BH3* → BH2* + H* on acac-precovered Ir(111) (3.1 acac/nm²), 1.61 nm² cell, acac: acetylacetonate; harmonic transition-state theory on r2SCAN+rVV10//rev-vdW-DF2 (remark: the same calculation in rev-vdW-DF2 missed its lab check on clean surfaces' barriers; the layer has a lower arrangement that the search missed; the search may have missed a lower arrangement of the layer; any barrier to entering the layer is left out; no saddle was found on the path; further bonds break past the saddle); log10 of the reactive sticking probability at 300 °C, assuming no blocking by the layer 0.0
N2H4* → NH2NH* + H* on Cp-precovered Rh(111) (1.3 Cp/nm²), 1.57 nm² cell; r2SCAN+rVV10//rev-vdW-DF2 (remark: not checked against measurements; the slab's lower magnetic state isn't used); reaction energy at infinite separation of the adsorbed species -0.55 eV
S_N at a two-Si-backed N dangling-bond site near the interface of Si3N4 with the polar faces of GaN, 2.7 Å into the amorphous Si3N4 from interface 1, the Ga face, (0001), of GaN against Si3N4; HSE06 (remark: one site in one model); net spin moment of the cell at charge 0 0.00 Bohr magnetons; S–Si bond length, the shortest bond of the S atom, in charge state 0 2.053 angstrom; intrinsic atomic orbital (IAO) partial charge of S in charge state 0 -0.35 e
(0001)-oriented β-Si3N4 with surface concentrations of 6.0 × 10¹⁴ NH2/cm² and 6.0 × 10¹⁴ NH/cm², C atom (in a molecule with no bond to the surface; bonded to 2 H, C and Si) of intact adsorbed (3-aminopropyl)triethoxysilane, coverage 0.67 per nm²; PBEsol ΔSCF on r2SCAN+rVV10 geometries (remark: its lab check passed, but had no case like this); C 1s binding energy (referenced to the vacuum level of the adsorbate-free surface, calibrated to one measured line) 288.85 eV
fluorinated hexagonal La2O3(0001) with F in a reconstructed form, after substituting 2 F for each of 0.8 O per nm², reaction O(surface) + F2(g) → 2 F(surface) + 1/2 O2(g), 1.20 nm² cell; rev-vdW-DF2//r2SCAN+rVV10 (remark: not checked against measurements); coverage-averaged reaction energy, 0 → this coverage -4.61 eV
H interstitial in 4:1:1 (In:Ga:Sn) amorphous In-Ga-Sn oxide, 155-atom sample no. 2, Fermi level at the conduction band minimum, against ½H2; DD-PBE0 (remark: a learned potential made the glass; not checked against measurements); E_f at the most stable site (q = +1) -1.16 eV; defect formation energy at the lowest-energy site (q = -1, only the hydride counted for q = -1) 0.44 eV
reaction Rh(CH2CHCH2)(CO)2* → Rh(CH2CCH2)(CO)2* + H* on Si-terminated MnP-type RhSi(011) (axes b < a < c) precovered with 3.8 N(CH3)2 per nm², 1.58 nm² cell; rev-vdW-DF2 (remark: the barrier may be too low, as DFT didn't follow the whole path); C-H bond length in the transition state (breaking bond) 1.74 angstrom; transition-state imaginary-mode wavenumber with immobile slab atoms, sign dropped 744 cm-1; total net Bader charge of the adsorbed species in the TS geometry -1.37 e; ZPVE correction to the forward barrier height -0.19 eV
MFM capacitor at V = 0 (film: Pca21 Hf0.5Zr0.5O2 (001), both electrodes: VN (111) with V termination), 8 cation planes thick, ordered alloy, rock-salt VN strained to fit the film, abrupt single-domain model, polarization counted from cubic fluorite, polarized from bottom to top, with one O moved from the film's outermost layer into the electrode at the top interface, one per 79 Å², neutral cell; LDA on r2SCAN+rVV10 geometries (remark: the same calculation in r2SCAN+rVV10 missed its lab check; an electrode reconstructed; the vacancy moved or changed its form; the defect may be spread over several sites; includes a change in the film far from the defect); energy to transfer that O atom into the electrode 1.43 eV
wurtzite zinc monoxide [No. 186], Ru-for-Zn substitution (RuZn), charge 0, spin 2, about Cs symmetry, nucleus: O with 4 Zn at 1.98 to 1.99 Å, 3.11 Å from the atom with the most spin; HSE06; PAW-sphere p spin population of the atom 0.010 electrons
a-HfO2 functionalized with OH at 6.7 groups/nm², C atom (in C5HF6O2; bonded to O and 2 C; one of 2 alike) of reacted hexafluoroacetylacetone (enol) (split into C5HF6O2 (on Hf) and H (on O)), coverage 0.84 per nm²; HSE06 ΔSCF on r2SCAN+rVV10 geometries (remark: not checked against measurements; one small patch, and a learned potential made the glass; other products may be lower; less sure, as electrons probably drifted into a level that the hole pulls down); core-level C 1s binding-energy shift (relative to C bonded to O and 2 C in gaseous Hhfac, a mean over 2 such atoms) -2.35 eV
second transition state in the aqueous cleavage of the Si-C bond of SiF3-CH2F (a cluster model of a low-k film, as made or after a plasma) by OH⁻, 3 further explicit waters, etchant at 1 mol/L, associative path; at this point: Si-O forms, Si-C breaks and H transfer; B3LYP-D4/C-PCM; d(Si–C) for the bond to the leaving group 2.351 angstrom; imaginary frequency magnitude 1433 cm-1; forming Si–O bond distance 1.853 angstrom; angle between the forming bond and the leaving-group bond 75 °
dissociation of adsorbed Si2Cl6 into 2 adsorbed SiCl3 on the Si-terminated NbSi2(10-12) surface precovered with 5.2 Br per nm², 1.53 nm² cell; RPBE//rev-vdW-DF2 (remark: the barrier may be too low, as DFT didn't follow the whole path); saddle-point energy with respect to the gaseous reactant 2.42 eV
rhombohedral antimony tritelluride, Se-for-Te substitution (SeTe), on the 3a site with 6 Sb neighbours at a mean 3.17 Å, with the pure elements as reservoirs; rev-vdW-DF2 with HSE06 band edges (remark: an unsure finite-size correction; not checked against measurements); formation energy for E_F in the middle of the band gap -0.21 eV; most stable charge state with the Fermi level at midgap 0.00 e
zinc blende SiGe [No. 216], pair made of a missing Si atom and a B-for-Ge substitution (VSi–BGe), an ordered alloy, charge -1, C3v symmetry, atom: the defect's B, with 3 Si as neighbours; r2SCAN (remark: the ground state's spin is unsure; a nearby empty level may soften the modes too much; another spin is lower in r2SCAN); highest local vibrational mode (LVM) frequency with only this atom allowed to move 621 cm-1; Einstein-oscillator wavenumber ν̃_E for one atom vibrating along its second-stiffest axis in an otherwise rigid lattice 617 cm-1; single-atom vibrational frequency in the softest direction with all other atoms frozen 343 cm-1
monoclinic zirconium oxide [No. 14], W-for-Zr substitution (WZr), charge 0, spin 1, about C1 symmetry, nucleus: Zr with 7 O at 2.05 to 2.28 Å, 3.44 Å from the atom with the most spin; HSE06 (remark: not checked against measurements); ⁹¹Zr quadrupole coupling constant C_Q -21.4 MHz; quadrupole asymmetry parameter 0.23
WSe2 (2H, freestanding monolayer, 2% biaxial tension) with F in place of one Se atom; dielectric-dependent range-separated hybrid r2SCAN (remark: a charge is only barely stable; such values missed their lab check); (0/−) charge transition level above the VBM 2.29 eV; (0/−) charge transition level below the CBM 0.00 eV; position of the 0/-1 defect transition level relative to E_vac -3.56 eV
interstitial O near the interface of amorphous HfO2 on amorphous In2O3, 1.7 Å into the amorphous HfO2 from interface 2, bonded to 2 In + 1 O at charge +2, bonded to 2 Hf + 1 In at charge -2; TASK (remark: one site in one model; not converged with the cell's size; its depth differs with its charge; the same calculation in HSE06 missed its lab check); effective electron correlation energy, U_eff, of the defect in charge state +1 -0.25 eV
a-InGaZnO (In:Ga:Zn = 1:1:4), Zn atom (bonded to 4 O; 2.28 Å from the defect) at an O vacancy with one H 3.6 Å away (charge -1; as H on metal; the missing O was bonded to 2 In and 2 Zn; the metals nearest to the vacant site are In at 1.8 Å, In at 2.1 Å, Zn at 2.3 Å, Zn at 2.4 Å and In at 3.5 Å); r2SCAN (remark: not checked against measurements; a learned potential made the glass; it may ionize in a larger cell; metals trap two of the electrons, and in HSE06 such forms are almost never as stable as charge +1; without the cell's charged background, about 0.2 eV higher per unit of positive charge; with the core hole its sign may differ); initial-state ΔBE(Zn 1s) vs. the Zn mean in the defect-free film -0.16 eV; defect-induced initial-state shift in the Zn 1s binding energy of the same atom -0.12 eV
ruthenium oxide [No. 136], one Ar atom captured by the O monovacancy, Ar next to 3 Ru and 9 O, including the vacancy's formation, Ar taken from Ar gas, removed O referred to the pure element; r2SCAN (remark: not checked against measurements; run without spin, though r2SCAN would give the crystal moments); solution energy without ZPE correction 7.01 eV; zero-point-corrected energy of solution ΔE_sol 7.06 eV
amorphous GaZnO_x (Ga/Zn = 2/1), O atom (bonded to 3 Ga; 3.93 Å from the defect) at an O vacancy (charge +2; the missing O was bonded to 3 Ga; nearest metals Ga at 2.1 Å, Ga at 2.1 Å, Ga at 2.6 Å, Ga at 2.8 Å and Zn at 2.9 Å); LAK on r2SCAN geometries (remark: such values missed their lab check; a learned potential made the glass); ¹⁷O quadrupolar coupling constant C_Q 4.95 MHz
single Zr atom on free-standing monolayer 1H-MoSe2 with one Se of the top layer substituted by O, where it lands from above; r2SCAN+rVV10; Bader effective charge of Zr, positive for electron loss 1.63 e; Hirshfeld magnetic moment of Zr 0.34 Bohr magnetons; total magnetic moment 2 Bohr magnetons; shortest Zr–O interatomic distance 2.05 angstrom; shortest Zr–Se interatomic distance 2.48 angstrom; shortest Zr–Mo interatomic distance 2.71 angstrom
reaction Mo(N(CH3)2)4(g) → Mo(s) + 8/3 CH3NCH2(g) + 2/3 N2(g) + 8/3 CH4(g); ωB97M-V with measured sublimation enthalpies (remark: this method missed its lab check); heat of reaction at 298 K (ΔH) -1.28 eV
hydroxylated rutile SnO2(110), with 4.7 terminal OH and 4.7 bridging OH per nm², reaction O-ZnEt* + H2O → O-Zn(OH)* + C2H6 (co-reactant's ligand exchange; following O-H* + ZnEt2 → O-ZnEt* + C2H6; the grafted Zn is bonded to one O and one OH of the surface), 1.29 nm² cell; HSE06-D3(BJ)//r2SCAN+rVV10 (remark: not checked against measurements; other bonds change too; sensitive to the slab's thickness); reaction energy from separated reactants to separated products -0.89 eV; energy of the adsorbed products relative to the separated reactants, before desorption -1.31 eV; desorption energy of the gas-phase product 0.42 eV
gaseous AuS, name: gold monosulfide; G0W0@ωB97X-D3(BJ)//ωB97X-D3(BJ) (remark: not checked against measurements); binding energy of the occupied level numbered 1 from the HOMO, degenerate sets counted once 8.8 eV; binding energy of the occupied level numbered 2 from the HOMO, degenerate sets counted once 9.2 eV; binding energy of the occupied level numbered 3 from the HOMO, degenerate sets counted once 10.1 eV; binding energy of the occupied level numbered 4 from the HOMO, degenerate sets counted once 10.2 eV; binding energy of the occupied level numbered 5 from the HOMO, degenerate sets counted once 11.8 eV; binding energy of the occupied level numbered 6 from the HOMO, degenerate sets counted once 12.3 eV
non-crystalline Al3O3N, reaction Al-O + NH3 → Al-NH2 + H-O of one molecule with one Al-O bond, mean over 3 typical bonds; r2SCAN+rVV10 (remark: barely checked against measurements; a learned potential made the glass; probably about 0.2 eV too low, to judge by coupled cluster on molecules; the search is unsure in glasses with a metal; at some sites the attacked bond doesn't fully break; at some sites it includes a lasting rearrangement of the glass; at some sites a higher saddle may lie on the way); ΔE‡ (relative to the separated gas molecule and glass) 3.19 eV
reaction C2H2* → 2 CH* on Sc/Si-terminated ScSi(010) (axes c < a < b); harmonic transition-state theory on rev-vdW-DF2 (remark: this method missed its lab check on barriers); log10 of the rate constant of the forward reaction in s⁻¹ at 200 °C 0.2; log10 of the rate constant of the forward reaction in s⁻¹ at 300 °C 2.6; log10 of the rate constant of the forward reaction in s⁻¹ at 400 °C 4.3; lg(k_rev/s⁻¹) at 300 °C, site-normalised, unit coverages 3.4; log10 γ at 300 °C, γ = reaction probability per gas-surface collision 0.0
a-InGaZnO (In:Ga:Zn = 1:3:2), nearest metal to an H on metal at an O vacancy holding one H (charge -1; with two electrons trapped on metals); LAK ΔSCF on r2SCAN geometries (remark: not checked against measurements; a learned potential made the glass; without the cell's charged background, about 0.2 eV higher per unit of positive charge; some sites may ionize in a larger cell; some sites include a lasting rearrangement of the glass; most sites are probably less stable than at charge +1); site-averaged Ga 2p CLS (15 Ga sites, site BE minus mean Ga BE in the defect-free film) -0.16 eV; lowest Ga 2p chemical shift from the mean gallium binding energy in the defect-free film (15 sites where the atom is gallium) -0.50 eV; Ga 2p BE shift vs. the defect-free film's Ga mean (highest of 15 sites occupied by Ga) 0.17 eV; ΔE_B(Ga 2p) averaged over the 11 sites with a first coordination shell of 3 O and 1 H, measured from the mean Ga value in the film without defects -0.21 eV; ΔE_B(Ga 2p) averaged over the 4 sites with a first coordination shell of 4 O and 1 H, measured from the mean Ga value in the film without defects -0.03 eV
a-InGaZnO (In:Ga:Zn = 2:1:3), O atom (bonded to 1 In, 1 Ga and 2 Zn; 3.21 Å from the defect) at interstitial H (charge +1; as a hydroxyl; nearest metals Zn at 2.4 Å, Zn at 2.5 Å, In at 2.5 Å, Ga at 2.7 Å and In at 2.7 Å); r2SCAN (remark: such values missed their lab check; a learned potential made the glass; includes a lasting rearrangement of the glass); ¹⁷O quadrupolar coupling constant C_Q 1.66 MHz; η (EFG) 0.67
wurtzite CdSe [P63mc], Pt on Cd's site, with the pure elements as reservoirs; rev-vdW-DF2 with HSE06 band edges (remark: not checked against measurements); formation energy for E_F in the middle of the band gap 2.69 eV; most stable charge state with the Fermi level at midgap 0.00 e
SiH3 adsorbed on Si-terminated tetragonal WSi2(112) precovered with 16.9 F per nm², 1.24 nm² cell; rev-vdW-DF2 (remark: this method missed its lab check on clean surfaces; the surface itself rearranges; the layer rearranges into a higher form than its reference, and a lower one may exist; an adsorbed state may be short-lived; the layer has a lower arrangement that the search missed; may include a further rebuilding of the surface); shift in adsorption energy vs. the clean surface (positive if weaker) 1.20 eV
Σ = 5 (210) symmetric tilt boundary about [001] in fcc copper decorated with substitutional manganese, one Mn atom per 0.14 nm² of boundary, pulled along its normal at 0 K with the lateral lattice held, 30-site bicrystal 3.6 Å across at its narrowest with boundaries 12 Å apart; PBEsol (remark: not checked against measurements; usually a few % past an instability); ideal tensile strength (ITS, max. normal stress) 20.5 GPa
cubic diamond (carbon), pair made of substitutional Si and substitutional S (SiC–SC), charge -1, spin 1/2, about Cs symmetry, nucleus: C with 4 C at 1.53 to 1.59 Å, 4.55 Å from the atom with the most spin; r2SCAN on HSE06 geometries; Voronoi spin population of the atom 0.016 electrons